Calculations on the (110) surface plane of In2Ag2Au7 (C2/m) (slab thickness = 6.2 Å) with HSE (remark: doubtful: it includes the strain energy of another functional's geometry) yield a surface energy of 0.8 J/m². Calculations on In incorporated on the Zr sublattice in PtSnZrS6 (P3m1) (on 1 of 4 sublattice sites) with r2SCAN+D3(BJ) yield a lattice constant a of 3.633 Å, a c of 16.51 Å, a mean dopant–neighbour distance over the 6 closest atoms of 2.605 Å and a relative change in volume per atom of -1.847 %. With SOGGA, we obtain for the (110) surface plane of TaTi2Sb (P4/mmm) (slab thickness = 4.9 Å) a work function Φ of 4.3 eV. With vdW-DF3-opt2, we obtain for the (010) surface plane of InCdAgSe3 (Cm) (slab thickness = 10.7 Å) an electron affinity (EA) of 4.8 eV. With r²SCAN, we obtain for the (110) surface plane of Al3AgY4 (P4/mmm) (slab thickness = 12.6 Å) a mean nearest-neighbor separation of 3.065 Å, a film thickness measured between the outermost atomic centers of 10.51 Å and a separation of the closest pair of atoms of 2.962 Å. Calculations on the (110) surface plane of ordered Ga0.4Al0.6N (I4/mmm) (slab thickness = 8.2 Å) with HSE yield a mean nearest-neighbor separation of 2.019 Å, a film thickness measured between the outermost atomic centers of 6.337 Å and a separation of the closest pair of atoms of 1.976 Å. With HSE, we obtain for Y incorporated on the Ba sublattice (11-fold site) in InBa2Te4 (P21/m) (on 1 of 8 sublattice sites) (remark: doubtful: the cells may differ in a second way, such as a distortion that only some of them made, so their differences needn't come from the stated change) a ΔE_sub of 1.0 eV. Calculations on Hf4C2AsS (P-6m2) with GGA-PBEsol yield a mean density of states in a window of roughly ±0.2 eV centred on E_F of 0.330 states/eV per atom, a G_H of 123.2 GPa, a Hill-averaged Young's modulus of 302.4 GPa, a second-order elastic constant C11 of 311.3 GPa, a second-order elastic constant C12 of 98.80 GPa and a second-order elastic constant C13 of 128.8 GPa.